Computed values

Formula, Space group, Functional, Reciprocal screening length [Å⁻¹]
magnesium orthotellurate, R3̄, a fit to the RPA's screening (on r2SCAN's bands), 1.42
Ba4PdO6, R-3c, a fit to the RPA's screening (on r2SCAN's bands), 1.36
Ba6Sc2Al4O15, Cc, a fit to the RPA's screening (on r2SCAN's bands), 1.37
Rb2AgNbSe4, Fddd, a fit to the RPA's screening (on r2SCAN's bands), 1.17
ordered In₀.₂₅Ga₀.₇₅N, Cm, a fit to the RPA's screening (on r2SCAN's bands), 1.39
thiazyl fluoride trimer, R3̄, a fit to the RPA's screening (on r2SCAN's bands), 1.34
MgCd₂Te₃, Cc, a fit to the RPA's screening (on r2SCAN's bands), 1.12
BaAs2S4, Cc, a fit to the RPA's screening (on r2SCAN's bands), 1.22
Ga2SiS, P-4m2, a fit to the RPA's screening (on r2SCAN's bands), 1.22
RhSbTe, P2₁3, a fit to the RPA's screening (on r2SCAN's bands), 1.34
NaAgCl4, P21/c, a fit to the RPA's screening (on r2SCAN's bands), 1.18
cubic K₂Sn₂O₃, -, a fit to the RPA's screening (on r2SCAN's bands), 1.19